DFT results

Calculations on Ge_N in Cs1 N1 O2 [P3_121] (5.56% Ge-doped) with DFT (LDA) yield a net spin moment of the cell of 1 μB and a largest spin moment on one atom of 0.373 μB.
With BEEF-vdW, we obtain for the (010) surface of Cu1 K2 Nb1 Se4 [Fddd] (13.4 Å thick film) an ionization potential of 4.8 eV.
With MS-B86bl, we obtain for Fe1 In2 Se4 [I-42m] (remark: doubtful: the gap is so narrow that the bands may be crossed or inverted) a calculated band gap of 0.1 eV.
Calculations on alpha-WO3 [P4/ncc] with DSH yield a calculated widest gap near the Fermi level of 3.013 eV and a calculated gap between filled and empty levels of 3.013 eV. In the lab, WO3 (P21/c) shows a band gap of 2.76 eV.
With MS1, we obtain for Sb_Sn (next to 3 Ge and 1 Si) in Ge1 Si2 Sn1 [P3m1] (1 of 12 replaced) (remark: doubtful: it includes the strain energy of another functional's geometry) a substitution energy of 0.6 eV.
With DFT (r2SCAN), we obtain for Cd5 Hg1 S3 Se2 Te1 [Cm] a density of 5.610 g/cm³, a mean distance to the nearest neighbour of 2.596 Å, a lattice constant a of 15.91 Å, a lattice constant b of 4.317 Å, a lattice constant c of 10.24 Å and a β of the conventional cell of 105.6 °.
Calculations on Se_I in a sheet of Ca1 I1 Te1 Tl1 (1 of 9 replaced) with DFT (LDA) (remark: doubtful) yield an ionization potential of 6.2 eV.
Calculations on Ag1 Hf1 Mg1 Ti1 [Cmm2] with HISS+SOC yield a volume of 19 Å³ per atom.
With DFT (r2SCAN), we obtain for the (001) surface of rutile HfO2 (4.8 Å thick film) an ionization potential of 5.0 eV.
Calculations on F6 Mg1 Mn1 Rb2 [P4/mmm] with DFT (PBEsol) (remark: not the ground state) yield a net magnetic moment of 0.5 μB per atom.
Calculations on the (11-20) surface of Co1 Cu1 Ru2 [P-6m2] (6.5 Å thick film) with DFT (LDA) (remark: doubtful: it includes the strain energy of another functional's geometry) yield a surface energy of 3.3 J/m².
Calculations on the (010) surface of CsMgTlTe2 [C2/m] (9.4 Å film) with hybrid DFT (HSE06) yield an ionization potential of 4.7 eV.
Calculations on the (10-10) surface of Ge4 Rh1 [P3_121] (8.9 Å thick film) with DFT (PBEsol) yield a surface energy of 1.2 J/m².
With vdW-DF-cx, we obtain for the (10-10) surface of Co2 Ir1 Ti3 [P-3m1] (3.7 Å thick film) a work function of 3.4 eV.
Calculations on the (010) surface of Y2CoMnO6 [P21/c] (11.1 Å film) with AM05 yield a net magnetic moment of 0.6 μB per atom.
With rVV10, we obtain for a sheet of Ga4TeSeS2 [Pm] (1 layer) (remark: doubtful) an electron affinity of 4.2 eV.